MgCoSn (space group Pnma); r2SCAN; sizes of spin moments (with spin-orbit coupling, Co): 1.11 μB
Cs2IrO2Cl4 (space group I4/mmm); r2SCAN+rVV10; sizes of spin moments (with spin-orbit coupling, Ir): 0.26 μB; sizes of spin moments (with spin-orbit coupling, O): 0.27 μB; net spin moment (with spin-orbit coupling): 1.00 μB per formula unit
FePt (space group Cm); r2SCAN; sizes of spin moments (with spin-orbit coupling, Fe): 3.25 μB; sizes of spin moments (with spin-orbit coupling, Pt): 0.40 μB; net spin moment (with spin-orbit coupling): 3.52 μB per formula unit
FeCoIr (space group I4mm); r2SCAN; sizes of spin moments (with spin-orbit coupling, Fe): 3.14 μB; sizes of spin moments (with spin-orbit coupling, Co): 2.10 μB; sizes of spin moments (with spin-orbit coupling, Ir): 0.79 μB; net spin moment (with spin-orbit coupling): 5.86 μB per formula unit
Cs3Ag2AcF9 (space group P-3m1); r2SCAN; sizes of spin moments (with spin-orbit coupling, Ag): 0.31 μB; net spin moment (with spin-orbit coupling): 0.98 μB per formula unit
W3Cr5 (space group Amm2); r2SCAN; sizes of spin moments (with spin-orbit coupling, W): 0.55 μB; net spin moment (with spin-orbit coupling): 0.13 μB per formula unit
KUTiTe5 (space group Pmma); r2SCAN+rVV10; sizes of spin moments (with spin-orbit coupling, U): 2.04 μB; sizes of spin moments (with spin-orbit coupling, Ti): 0.31 μB
YbPdGe (space group Imm2); r2SCAN; sizes of spin moments (with spin-orbit coupling, Yb): 0.15 μB
VNiPt3 (space group C2/c); r2SCAN; sizes of spin moments (with spin-orbit coupling, V): 1.05 μB; sizes of spin moments (with spin-orbit coupling, Ni): 0.61 μB
UOs2Zn20 (space group Fd-3m); r2SCAN; sizes of spin moments (with spin-orbit coupling, U): 2.11 μB
Yb6IrO12 (space group R-3); r2SCAN; sizes of spin moments (with spin-orbit coupling, Yb): 0.86 μB; sizes of spin moments (with spin-orbit coupling, Ir): 1.08 μB; sizes of spin moments (with spin-orbit coupling, O): 0.13 μB; net spin moment (with spin-orbit coupling): 8.34 μB per formula unit
PuMgRuRh (space group F-43m); r2SCAN; sizes of spin moments (with spin-orbit coupling, Pu): 4.08 μB; sizes of spin moments (with spin-orbit coupling, Ru): 0.43 μB; sizes of spin moments (with spin-orbit coupling, Rh): 0.21 μB; net spin moment (with spin-orbit coupling): 3.94 μB per formula unit